Simulation summary

GaScN<sub>2</sub> (No. 123) by PET-OMat-S (machine-learned potential) → minimum optical phonon frequency ω<sub>min</sub> at the Γ point (imaginary modes negative) 93.47 cm-1
orthorhombic perovskite TiBaO<sub>3</sub>, +4.5% strain along [100], no Poisson relaxation by DFT-LDA → m<sub>h</sub>* (harmonic average over directions) 1.384 m_e